TiGe2, (0001) film, about 11 Å thick by HSE12s → electronic density of states near the Fermi level (within about 0.2 eV) 0.439 states/eV per atom
In2 La1 Pd1, (001) thin film, ca. 11 Å thick, outermost indium exchanged for cadmium by PBEsol → vacuum work function 3.90 eV
Ir4CuAuZn6 (space group C2/m) by r2SCAN → bulk modulus 195 GPa
C5 Mo2 Si3 (space group Cm, No. 8), neutral hydrogen interstitial defect, 30-atom host supercell, chemical potentials taken from the elemental phases by r2SCAN → formation energy 0.71 eV
Co2 Hf1 Si2 (space group Fmmm, No. 69) by N12 → electronic density of states near the Fermi level (within about 0.4 eV) 0.574 states/eV per atom
KLi2As (space group Pmmn), (100) surface, 8.9 Å film by HSE06 → γ_surf 0.57 J/m²
Ag2 Mg1 S4 Si1 (space group I-42m, No. 121), gallium dopant on a silicon site, substitution level 1/4 by MS-PBEl (remark: doubtful: it includes the strain energy of another functional's geometry) → substitution energy E_sub 0.83 eV
(0001) Co1 Ni2 surface (space group P-3m1, No. 164), d_slab = 18.0 Å by r2SCAN → vacuum work function 4.75 eV
Cu5 Sc1 (space group F-43m, No. 216), neutral vacant scandium site, supercell of 48 atoms, under copper-rich conditions by HSE06 (remark: doubtful: it includes the strain energy of another functional's geometry) → formation energy 2.25 eV
P1 Sb1 Sn1 Zn1 (space group I212121, No. 24), selenium dopant on a phosphorus site, substitution level 1/8 by HSE06 → calculated maximum gap around the Fermi energy 0.317 eV, calculated E_gap (HOMO-LUMO) 0.000 eV
Ca1 Ga4 O7 (space group C2/c, No. 15), phosphorus dopant on an oxygen site (site 1 of 4), substitution level 1/14 by PBEsol (remark: doubtful: the k-mesh, or the interpolation on it, may be too coarse) → net spin magnetisation per cell 0.500 μ_B, largest on-site spin moment 0.177 μ_B
In1 Ir2 U2 (space group P4/mbm, No. 127) by LDA → electronic density of states near the Fermi level (within about 0.4 eV) 2.406 states/eV per atom, spin polarization near EF 15.08 %, largest on-site spin moment 0.359 μ_B